{"compound": "Ca2V2O7", "space_group": "P-1, no. 2", "system": "uniaxial [010] strain of +1.5%", "method": "DFT (r2SCAN)", "remark": "without LO-TO splitting", "highest phonon wavenumber at q = 0 (without LO–TO splitting) [1/cm]": 936}
{"compound": "WMoS4", "space_group": "P-6m2", "system": "-3% uniaxial strain along [11-20]", "method": "r²SCAN+D3(BJ)", "remark": "without LO-TO splitting", "highest phonon wavenumber at q = 0 (without LO–TO splitting) [1/cm]": 479}
{"compound": "Hf3O", "space_group": "R-3c, no. 167", "method": "DFT (PBEsol)", "remark": "without LO-TO splitting", "highest phonon wavenumber at q = 0 (without LO–TO splitting) [1/cm]": 461}
{"compound": "ordered BaSe0.75Te0.25", "space_group": "I4/mmm, no. 139", "system": "+1% uniaxial deformation along [110], cell otherwise fixed", "method": "DFT (r2SCAN)", "remark": "without LO-TO splitting", "highest phonon wavenumber at q = 0 (without LO–TO splitting) [1/cm]": 129}